We ran r2SCAN meta-GGA on the (0001) face of YHfPd₆ intermetallic [#194] and found that its surface energy is 1.66 J/m2.
When the rubidium gadolinium lutetium oxide Rb₂GdLuO₄ [#10] is calculated with r²SCAN+rVV10, the shear modulus of elasticity is 54 GPa and the Young's modulus is 136 GPa.